Simulation summary

Formula  Space group  Case  Theory  Defect formation energy [eV]
Ra2CaPtO6  Fm-3m, #225  neutral Ca vacancy (V_Ca), 40-atom host supercell, chemical potentials taken from the elemental phases  DFT (r2SCAN)  8.38